Simulation summary

Within optB88-vdW, Ag2BC2 (space group I4/mmm, #139) (in the Mg2BC2 lattice) is found to have a N(E) within ~0.2 eV of EF of 0.550 states/eV per atom. In3GaN4 (space group I-42m) (+1% biaxial strain in the (001) plane) was studied in HSE06, where its calculated Eg equals 0.91 eV. Within PBEsol+DMFT, TaNb2Au6 (space group R-3m, #166) is found to have a calculated Eg of 0.00 eV. Within r2SCAN, copper germanium sulfide (space group Imm2, #44) (ε = +2.4% along [001], all other strain components zero) is found to have a min. optical phonon freq. at Γ (imag. as negative) of 69.89 cm-1.